Calculated properties

formula & method & remark & harmonic free energy of adsorption at 10 Pa (200 °C) [eV] & harmonic free energy of adsorption at 10 Pa (300 °C) [eV] & harmonic free energy of adsorption at 10 Pa (400 °C) [eV] \\
\hline
CH3F adsorbed on Mo(111) & rev-vdW-DF2 & this method missed its lab check on binding energies & 0.63 & 0.82 & 1.02 \\